Si2 Te1, two-dimensional (2D) nanosheet
functional: HSE06 hybrid DFT
CBM depth below vacuum: 4.1 eV

Al2Se3 (I41md), neutral Al vacancy, 30-atom cell, Al-rich
functional: r2SCAN meta-GGA
formation energy: 3.9 eV

hexagonal calcium copper arsenide CaCuAs (P6̄m2), neutral interstitial O (Oᵢ), 24 atoms per supercell, pure elements as reference
functional: DFT (PBEsol)
formation energy: -2.9 eV

monoclinic Cd1 Mg3 S3 Se3 Zn2 (Cm)
functional: r2SCAN meta-GGA
electron effective mass m*: 0.20 mₑ

Ge4STe3 (Cm), I substituting for Te (site 1 of 4), 1 in 12
functional: HSE06 hybrid DFT
computed largest Eg near the Fermi energy: 0.426 eV
computed energy gap between occupied and unoccupied states: 0.000 eV

hexagonal Mg-Pd compound Mg₃Pd (112̄0) surface (P6₃/mmc), film thickness 4.6 Å
functional: r2SCAN+SOC
remark: doubtful
work function: 3.4 eV

orthorhombic Ta-Nb-Mo compound Ta₅NbMo₆ (001) surface (Immm), film thickness 13.5 Å
functional: HSE06 hybrid DFT
remark: doubtful: it includes the strain energy of another functional's geometry
surface energy: 3.0 J/m2

orthorhombic nickel copper germanide Ni₅CuGe₂ (Pbam), Bi at the Ge position (BiGe), 1 out of 8
functional: DFT (PBEsol)
substitution energy E_sub: 2.3 eV

Y3Sc4InN8 (P-4m2), neutral Sc vacancy (site 1 of 3), 32-atom cell, from the pure elements
functional: r2SCAN+D3(BJ)
formation energy: 9.8 eV

tetragonal Zr-Ni-Al compound ZrNi₂Al₅ (100) surface (I4/mmm), film thickness 10.0 Å
functional: DFT (PBEsol)
surface energy: 1.9 J/m2

monoclinic Ni-Au-Sn compound NiAuSn₄ (001) surface (P2₁/c), film thickness 13.2 Å
functional: GAM
work function: 4.1 eV

Hf6VAs2 (P31m), Nb substituting for Hf (12-fold site), 1 in 18
functional: DFT-LDA
remark: doubtful: it includes the strain energy of another functional's geometry
substitution energy E_sub: 0.1 eV

monoclinic niobium oxide Nb₂O₃ (C2/c)
functional: PBEsol+DMFT
largest long-lived d-shell local moment in the paramagnetic state: 0.051 μ_B
max. instantaneous d moment: 1.507 μ_B
mass enhancement m*/m: 1.099

monoclinic scandium iridium rhodium boride Sc₂Ir₃Rh₃B₄ (P2/m), Pt at the Rh position (PtRh) (site 1 of 3), 1 out of 6
functional: r2SCAN meta-GGA
DOS within ~0.4 eV of EF: 0.357 states/eV per atom

hexagonal Sr-Pd-Sn compound SrPdSn (P6̄2m)
functional: PET-OMAD-S (machine-learned potential)
formation energy from the elements: -0.7 eV/atom

monoclinic magnesium yttrium carbide Mg₂Y₆C (001) surface (C2/m), film thickness 5.7 Å
functional: r2SCAN meta-GGA
remark: doubtful: it includes the strain energy of another functional's geometry
surface energy: 1.0 J/m2

tetragonal silver gallium selenide AgGa₂Se₄ (P4̄2m), neutral interstitial O (Oᵢ), 28-atom simulation cell
functional: r2SCAN meta-GGA
maximum change in position of a host atom: 1.176 Å

ζ′-Au₅Sn, Cu at the Au position (CuAu) (next to 10 Au and 2 Sn), 1 out of 20
functional: DFT (PBEsol)
DOS within ~0.4 eV of EF: 0.289 states/eV per atom

monoclinic Ag2 Cd1 Ge1 Se3 Te1 (010) surface (Cm), film thickness 8.4 Å
functional: DFT-LDA
CBM depth below vacuum: 4.8 eV

monoclinic cobalt vanadium oxide CoVO₄ (001) surface (C2/m), film thickness 5.9 Å
functional: HSE06 hybrid DFT
largest atomic spin magnetic moment: 1.857 μ_B

monoclinic In1 Sb5 Se4 Te5 (Cm), two-dimensional (2D) nanosheet, 2 monolayers
functional: rVV10
hole effective mass (harmonic mean over directions): 0.331 mₑ

Cd4O2TeSe (I-4)
functional: DFT (PBEsol)
S-wave velocity of the polycrystalline material: 1.478 km/s
Debye temperature from elastic wave velocities: 176.9 K

YTi2Ir2, (100) film, about 8 Å thick (on the ordered crystal's own axes)
functional: HSE06 hybrid DFT
computed energy band gap: 0.0 eV

trigonal hafnium cobalt copper germanide Hf₂CoCuGe₂ (112̄0) surface (P3m1), film thickness 4.1 Å
functional: PET-OMat-S (machine-learned potential)
surface energy: 1.6 J/m2